Calculated properties

Compound, Space group, System, Functional, Remark, Result
Co2PtNi2, -, "(001) film, about 8 Å thick ({110} on the underlying tetragonal axes), with Fe for the outermost Co", HISS, -, density of electronic states g(E) within roughly 0.2 eV on either side of the Fermi level 0.190 states/eV per atom; spin polarization near E_F 18.01 %; max. atomic spin moment m_s 3.518 Bohr magnetons
Sc4Ir2In, R-3m, "neutral In vacancy defect, 49 atoms per supercell", DFT-r2SCAN, -, density of electronic states g(E) within roughly 0.4 eV on either side of the Fermi level 0.613 states/eV per atom
RuS (ruthenium monosulfide), P4/nmm, "sheet, 2L", r²SCAN+D3(BJ), -, work function Φ 4.8 eV
Cd2ZnSeTe2, Cm, "(010) surface plane, 6.6 Å thick film", DFT-r2SCAN, -, E_vac − E_CBM 3.6 eV
Cs2As3, Fmmm, -, PET-OMat-S (machine-learned potential), -, cell volume per atom 42 Å3/atom
ZrCoGe, P4/nmm, "(100) surface plane, 13.3 Å thick film", DFT-r2SCAN, -, density of electronic states g(E) within roughly 0.2 eV on either side of the Fermi level 0.688 states/eV per atom
MoVS4, -, "neutral antisite vanadium on the Mo sublattice in a sheet, 36 atoms per supercell", PBEsol+DMFT, -, largest screened d-shell local moment in the paramagnetic phase 0.419 Bohr magnetons; max. d-shell μ_inst 1.799 Bohr magnetons
SrCu3O4, P4/mmm, "neutral O vacancy defect, 32-atom supercell, referenced to the pure elements", DFT-PBEsol, -, formation enthalpy 2.2 eV
Mg2Cu3Zn, P63/mmc, "Al on the Zn site, 1 in every 6 substituted", PET-OMat-S (machine-learned potential), -, energy of substitution -0.3 eV
ScAl2Si2, P-3m1, -, MS2, doubtful: it includes the strain energy of another functional's geometry, formation energy from the elements -0.3 eV/atom
Ag2Cu, P4/nmm, "Pd on the Ag site (13-fold site), 1 in every 16 substituted", r²SCAN+SOC, -, density of electronic states g(E) within roughly 0.4 eV on either side of the Fermi level 0.278 states/eV per atom
In7NP6, Imm2, "neutral In vacancy (site 3 of 4), 28-atom cell", DFT-r2SCAN, -, displacement d_max of the most displaced host atom 0.405 angstrom
La3MnAlS7, P63, -, PBEsol+DMFT, not the ground state, largest screened d-shell local moment in the paramagnetic phase 4.699 Bohr magnetons; max. d-shell μ_inst 4.731 Bohr magnetons
SrLaCo2O5, P4/mmm, -, r²SCAN+rVV10, -, density of electronic states g(E) within roughly 0.4 eV on either side of the Fermi level 0.493 states/eV per atom; spin polarization near E_F -67.08 %; max. atomic spin moment m_s 2.402 Bohr magnetons
SrMgPdZn, R3m, "neutral Pd-on-Mg antisite, 32-atom cell, from the pure elements", DFT-PBEsol, -, formation enthalpy -0.4 eV
CaGe2, -, "(11-20) film, about 10 Å thick", AM05, -, work function Φ 3.3 eV
chalcopyrite copper gallium sulfide, -, "I on the S site, 1 in every 16 substituted", DFT-r2SCAN, -, energy of substitution 2.7 eV
cubic Laves phase HfFe2, -, "Ta on the Hf site, 6.25% Ta-doped", DFT-r2SCAN, -, density of electronic states g(E) within roughly 0.4 eV on either side of the Fermi level 0.478 states/eV per atom; spin polarization near E_F -0.73 %; total spin magnetic moment of the cell 59.2 Bohr magnetons; max. atomic spin moment m_s 2.465 Bohr magnetons
SrCuBiS3, P21/m, "(010) surface plane, 7.9 Å thick film", DFT-HSE06, -, E_vac − E_CBM 2.9 eV
HgAl2SeTe3, P1, "neutral Al vacancy (site 1 of 2), 35-atom cell", DFT-PBEsol, -, total spin magnetic moment of the cell 0.998 Bohr magnetons; max. atomic spin moment m_s 0.278 Bohr magnetons
KLiCrO4, I-4, "(100) surface plane, 5.5 Å thick film", DFT-HSE06, -, E_vac − E_CBM 2.0 eV
Ca3In4Ge2, P31m, "neutral In vacancy defect (12-fold site), 27 atoms per supercell", DFT-HSE06, -, density of electronic states g(E) within roughly 0.4 eV on either side of the Fermi level 0.266 states/eV per atom
Y2Au2SiGe, Cm, -, DFT-PBEsol, -, v_t (polycrystal) 2.397 km s⁻¹; Debye temperature from elastic wave velocities 293.2 K
Y2CuTe, P21/m, "Co substituting for Cu, 1 in 8", DFT-r2SCAN, -, energy of substitution 0.5 eV